α-tin monotelluride
functional: r2SCAN+rVV10
rms displacement of Sn along c at 298 K: 0.127 Å
298 K rms displacement ⟨u_⊥c²⟩^(1/2) of tin atoms: 0.131 Å
rms displacement of Te along c at 298 K: 0.109 Å
298 K rms displacement ⟨u_⊥c²⟩^(1/2) of tellurium atoms: 0.108 Å

orthorhombic lanthanum iron oxide [Pnma]
functional: r2SCAN+U and HSE06
electronic part of the relative permittivity (ε$_{el}$): 5.23
ionic dielectric constant: 26.7
refractive index (RI): 2.29
n$_{max}$ − n$_{min}$: 0.031
sub-gap reflectivity R: 0.153
electronic polarisability: 8.53 Å³ per formula unit

AgZn$_2$GaTe$_4$ [I-42m], T = 300 K
functional: r2SCAN+rVV10
50% thermal conductivity accumulation frequency at 100 nm grain size: 39 cm⁻¹
90% thermal conductivity accumulation frequency at 100 nm grain size: 94 cm⁻¹

GeTe2F12 [Pnnm]
functional: r2SCAN+rVV10
remark: without LO-TO splitting
highest-frequency Γ mode without LO–TO splitting: 695 cm⁻¹

bridgmanite (MgSiO3) [Pnma]
functional: r²SCAN
average Mg vibrational frequency ω$_{av}$: 319 cm⁻¹
average Si vibrational frequency ω$_{av}$: 497 cm⁻¹
average O vibrational frequency ω$_{av}$: 538 cm⁻¹

KZnAs [P-6m2], T = 300 K
functional: r2SCAN+rVV10
median mean free path of heat-carrying phonons: 25 nm
median speed of heat-carrying phonons: 2.7 km/s
median relaxation time of heat-carrying phonons: 9.0 ps

magnesium metavanadate [C2/c]
functional: HSE06
electronic part of the relative permittivity (ε$_{el}$): 3.47
refractive index (RI): 1.86
n$_{max}$ − n$_{min}$: 0.219
sub-gap reflectivity R: 0.091
electronic polarisability: 13.1 Å³ per formula unit

6H-Ba$_3$GdRu$_2$O$_9$
functional: r²SCAN
remark: without LO-TO splitting
highest-frequency Γ mode without LO–TO splitting: 784 cm⁻¹